cubic Fe3O4 (space group Fd-3m) / DFT-PBEsol (remark: not the ground state) / D(E) averaged from about 0.4 eV below to about 0.4 eV above EF 0.856 states/eV per atom / degree of spin polarisation around EF -93.59 % / maximum local spin moment 3.059 Bohr magnetons [measured: ordered moment = 3.82 μB (for Fe, A site, polarized neutron diffraction)]
Mo3VS4Se4 (space group P3m1) / rSCAN / D(E) averaged from about 0.4 eV below to about 0.4 eV above EF 0.076 states/eV per atom / degree of spin polarisation around EF -30.62 % / maximum local spin moment 0.985 Bohr magnetons
Pt7FeNi8 (space group Fmmm) / DFT (LDA) / D(E) averaged from about 0.4 eV below to about 0.4 eV above EF 1.419 states/eV per atom / degree of spin polarisation around EF -34.22 % / maximum local spin moment 2.967 Bohr magnetons
orthorhombic AlSb (space group Pmmn) / DFT (r2SCAN) (remark: doubtful) / D(E) averaged from about 0.4 eV below to about 0.4 eV above EF 0.472 states/eV per atom
CoPtSi4 (space group R-3m), on the lattice of CoNiSi4 / DFT-PBEsol / D(E) averaged from about 0.4 eV below to about 0.4 eV above EF 0.172 states/eV per atom
trigonal NbMo3S4Se4 (space group P3m1) / DFT-PBE / D(E) averaged from about 0.4 eV below to about 0.4 eV above EF 0.199 states/eV per atom
trirutile WCr2O6, nonmagnetic calculation / DFT (r2SCAN) / D(E) averaged from about 0.4 eV below to about 0.4 eV above EF 0.689 states/eV per atom
NiCo2As2Cl2 (space group Cm), +1.5% shear strain between [010] and [001] / DFT-PBEsol / D(E) averaged from about 0.4 eV below to about 0.4 eV above EF 0.526 states/eV per atom / E(ε) − E(0) 0.403 meV atom⁻¹ / shear stress τ 0.548 GPa
WMo7N8 (space group P2/m), +0.5% biaxial strain in the (100) plane / DFT-PBE / D(E) averaged from about 0.4 eV below to about 0.4 eV above EF 0.487 states/eV per atom / E(ε) − E(0) 1.077 meV atom⁻¹ / mean biaxial stress (tension positive) 3.623 GPa
Y2Sc5N7 (space group Immm) / DFT-PBEsol / D(E) averaged from about 0.4 eV below to about 0.4 eV above EF 0.042 states/eV per atom
orthorhombic ordered W0.5Mo0.5N (space group Imm2), +2.4% strain applied along the [010] axis / DFT-PBEsol / D(E) averaged from about 0.4 eV below to about 0.4 eV above EF 0.557 states/eV per atom
monoclinic NiCoTi2Si2 (space group P2_1/m) / DFT-PBE (remark: doubtful: the average over energy may be far from the value at the Fermi level itself, and can even change the other way) / D(E) averaged from about 0.4 eV below to about 0.4 eV above EF 0.725 states/eV per atom
rhombohedral CuNaK3Cl6 (space group R-3m) / DFT (r2SCAN) / D(E) averaged from about 0.4 eV below to about 0.4 eV above EF 0.237 states/eV per atom / maximum local spin moment 0.551 Bohr magnetons
orthorhombic Ag2Se (space group Cmce) / DFT (r2SCAN) (remark: doubtful: it relaxed to a cell whose proportions differ from the given one's by over 8%) / D(E) averaged from about 0.4 eV below to about 0.4 eV above EF 0.057 states/eV per atom / arithmetic mean of the Voigt and Reuss shear moduli 6.57 GPa / Young's modulus (Voigt–Reuss–Hill average) 19.08 GPa / structural energy difference relative to the Cmcm form 22.90 meV atom⁻¹ / polycrystalline Poisson's ratio ν (Hill average) 0.451 / longitudinal wave velocity of the polycrystalline aggregate 3.067 km/s
monoclinic NbTaCN (space group Cm), Cm configuration, 62% heteroatomic pairs / PW91 / D(E) averaged from about 0.4 eV below to about 0.4 eV above EF 0.501 states/eV per atom
Pt8Ge3Si5 (space group Pm), -0.5% biaxial strain in the (001) plane / DFT-PBEsol / D(E) averaged from about 0.4 eV below to about 0.4 eV above EF 0.255 states/eV per atom / E(ε) − E(0) 0.626 meV atom⁻¹ / mean biaxial stress (tension positive) -1.318 GPa
trigonal PbSi2CGe2 (space group P3m1), lattice fixed to that of SnSi2CGe2 / TPSS / D(E) averaged from about 0.4 eV below to about 0.4 eV above EF 0.193 states/eV per atom
FeSb3 skutterudite, applied [110]–[001] shear of +4.5% / DFT-PBEsol (remark: doubtful) / D(E) averaged from about 0.4 eV below to about 0.4 eV above EF 0.743 states/eV per atom / degree of spin polarisation around EF -58.00 %
orthorhombic RuGe2 (space group Cmce) / DFT-PBEsol / D(E) averaged from about 0.4 eV below to about 0.4 eV above EF 0.590 states/eV per atom
VW4Si10 (space group I4/mmm), -1% biaxial strain in the (100) plane / DFT-PBE / D(E) averaged from about 0.4 eV below to about 0.4 eV above EF 0.209 states/eV per atom / E(ε) − E(0) 3.837 meV atom⁻¹ / mean biaxial stress (tension positive) -4.554 GPa
orthorhombic Nb2Ta2HfN5 (space group Amm2) / DFT-PBEsol / D(E) averaged from about 0.4 eV below to about 0.4 eV above EF 0.361 states/eV per atom
hexagonal Co6HfSi2Ge4 (space group P-6m2) / DFT (r2SCAN) / D(E) averaged from about 0.4 eV below to about 0.4 eV above EF 0.517 states/eV per atom
monoclinic MoW3Ge3Si5 (space group Cm), +1.6% strain applied along the [001] axis / DFT-PBE / D(E) averaged from about 0.4 eV below to about 0.4 eV above EF 0.182 states/eV per atom / E(ε) − E(0) 4.308 meV atom⁻¹ / uniaxial stress σ (positive in tension) 6.024 GPa
trigonal MnCr2P3 (space group P-3m1) / DFT-PBE / D(E) averaged from about 0.4 eV below to about 0.4 eV above EF 0.665 states/eV per atom / degree of spin polarisation around EF 8.14 % / maximum local spin moment 1.411 Bohr magnetons
NbZrP (space group Pnma) / DFT-PBE / D(E) averaged from about 0.4 eV below to about 0.4 eV above EF 0.593 states/eV per atom
trigonal Mo3Ti2NbN6 (space group P3m1), at 7.5 GPa / DFT-PBEsol / D(E) averaged from about 0.4 eV below to about 0.4 eV above EF 0.504 states/eV per atom
hexagonal ReMo2WS8 (space group P-6m2), +1% strain applied along the [11-20] axis / PBE+D3(BJ) / D(E) averaged from about 0.4 eV below to about 0.4 eV above EF 0.259 states/eV per atom / E(ε) − E(0) 0.895 meV atom⁻¹ / uniaxial stress σ (positive in tension) 1.690 GPa
cubic Cr2FeSe4 (space group Fd-3m) / DFT (r2SCAN) / D(E) averaged from about 0.4 eV below to about 0.4 eV above EF 0.392 states/eV per atom / degree of spin polarisation around EF 94.22 % / maximum local spin moment 3.342 Bohr magnetons [measured: Cr2FeSe4 (monoclinic, C2/m): ordered moment = 3.4 μB (for Fe, neutron diffraction)]
monoclinic Ni5Pt2IrSi8 (space group Pm), -1.2% isotropic strain within the (001) plane / DFT (LDA) / D(E) averaged from about 0.4 eV below to about 0.4 eV above EF 0.260 states/eV per atom
hexagonal ZrHf5N6 (space group P-6m2) / LAK / D(E) averaged from about 0.4 eV below to about 0.4 eV above EF 0.234 states/eV per atom
monoclinic Sn4Cu3Au (space group C2), -0.5% isotropic strain within the (001) plane / PBE+D3(BJ) / D(E) averaged from about 0.4 eV below to about 0.4 eV above EF 0.333 states/eV per atom
orthorhombic WCoP (space group Pnma), +0.5% isotropic strain within the (001) plane / DFT-PBE (remark: doubtful: the average over energy may be far from the value at the Fermi level itself, and can even change the other way) / D(E) averaged from about 0.4 eV below to about 0.4 eV above EF 0.632 states/eV per atom